Calculated properties

CdHgSTe [R3m], (11-20) surface, 8.7 Å film by DFT-r2SCAN (remark: doubtful: it includes the strain energy of another functional's geometry) → surface energy σ 0.2 J/m2
PdPtSe4 [P2/m, no. 10], neutral antisite Pd on the Se sublattice (next to 2 Pd and 1 Pt), 24-atom cell, from the pure elements by PET-OMAD-S (machine-learned potential) (remark: doubtful: it includes the strain energy of another functional's geometry) → E_form 1.1 eV
Pb2WO5 [C2/m] by DFT-r2SCAN → electron effective mass 0.98 m₀
Pb4SeSnTe4(11-20) surface [R3m, no. 160], 9.1 Å film by DFT-PBEsol → electron affinity χ 3.9 eV